Calculated properties

HSE06 gives Al on Ga's site next to a vacancy of Ga in wurtzite GaN in P63mc (in the lowest form on its migration path) (remark: a rival form or path lies close; not checked against measurements) a defect relaxation volume in charge state -3 at E_F = E_VBM of 3.1 Å³ and an Ω_rel for q = -3 with E_F at the conduction-band minimum of -15.2 Å³.

DD-r²SCAN gives silicon-site technetium in alpha-quartz SiO2 (in its lowest form at each charge) (remark: not checked against measurements) a defect relaxation volume in charge state +1 at E_F = E_VBM of 3.3 Å³ and an Ω_rel for q = +1 with E_F at the conduction-band minimum of 24.0 Å³.

GGA-PBEsol predicts that a germanium-vacancy complex in Au in Fm-3m, #225 (in the lowest form on its migration path) (remark: a rival form or path lies close; this method missed its lab check) has a relaxation volume ΔV_rel of -7.0 Å³.

DD-r²SCAN predicts that a zinc–oxygen divacancy in B4 ZnO (in its lowest form at each charge) (remark: not checked against measurements) has a defect relaxation volume in charge state +2 at E_F = E_VBM of 15.4 Å³, an Ω_rel for q = +2 with E_F at the conduction-band minimum of 20.3 Å³, a sensitivity of the defect formation energy to biaxial tensile strain in the (001) plane, charge state +2, electron chemical potential at the VBM of -208 meV/%, a strain sensitivity of the defect formation energy under [100] uniaxial tensile stress, signed minimum over orientations (q = +2, Fermi level at VBM) of -60 meV/% and a max. dE_f/dε over orientations (uniaxial stress ∥ [100], tensile ε > 0, q = +2, E_F = E_VBM) of -51 meV/%.